{"compound": "Sr2PI", "space_group": "R-3m", "method": "r2SCAN+rVV10", "density [g/cm³]": 4.05, "energy above competing phases [meV/atom]": -75, "cohesive energy [eV/atom]": 3.90}
{"compound": "Mn4ZrSi2", "space_group": "P42/mnm", "method": "r2SCAN", "density [g/cm³]": 6.14, "energy above competing phases [meV/atom]": 21, "cohesive energy [eV/atom]": 4.44, "states at Fermi level [per eV per atom]": 0.49}
{"compound": "In2CuTe3I", "space_group": "Cm", "method": "r2SCAN+rVV10", "density [g/cm³]": 5.63, "energy above competing phases [meV/atom]": 22, "cohesive energy [eV/atom]": 3.02}